AK13 gives PtPbF6 (space group R-3, rhombohedral) a theoretical energy gap of 2.79 eV.

DFT-r2SCAN predicts that Cd3Al3SbAs2Se3 (space group Cm, monoclinic) has a theoretical energy gap of 1.44 eV.

DD-PBE0 predicts that Ba2PbGeO6 (space group P21, monoclinic) has a theoretical energy gap of 4.23 eV.

DFT-HSE06 predicts that CrRh (space group Pmma, orthorhombic) (at p = 4 GPa) has a theoretical energy gap of 0.00 eV.

DFT-HSE06 gives In2Ga4As3Sb3 (space group P3m1, trigonal) a theoretical energy gap of 0.18 eV.

DFT-HSE06 gives ScTiNi2 (space group P4/mmm, tetragonal) a theoretical energy gap of 0.00 eV.

HLE16 gives NiAs-type MgS a theoretical energy gap of 4.26 eV.

Experimentally, MgAlB4 (phase not stated) has a band gap of 0 eV (a metal, no gap). DFT-HSE06 predicts that MgAlB4 (space group P6/mmm, hexagonal) (2/2 superlattice) has a theoretical energy gap of 0.00 eV.

DFT-r2SCAN predicts that TiGeO4 (space group I-4m2, tetragonal) ((001) plane strained biaxially by +2.4%) has a theoretical energy gap of 2.83 eV.

DFT (LDA) gives Hg2ZnSeTe2 (space group I-4m2, tetragonal) a theoretical energy gap of 0.00 eV.

CAM-B3LYP gives ordered Mg0.6Zn0.4S0.6Se0.4 (space group R3m, rhombohedral) (at p = 2 GPa) a theoretical energy gap of 5.94 eV.

mTASK predicts that Ba3CaS4 (space group P4/mmm) (on the lattice of Ba3CaSe4) has a theoretical energy gap of 4.41 eV.